First-principles data

Calculations on a Ga atom (bonded to 4 O; 3.55 Å from the defect) at an O vacancy holding one H (charge +1; as H on metal; the missing O was bonded to 2 In and 2 Zn; nearest metals In at 2.0 Å, Zn at 2.2 Å, Zn at 2.2 Å, In at 2.6 Å and Zn at 3.2 Å) in amorphous form of InGaZnO4 with LAK on r²SCAN geometries (remark: such values missed their lab check; a learned potential made the glass) yield a quadrupole coupling C_Q of ⁷¹Ga of 8.1 MHz.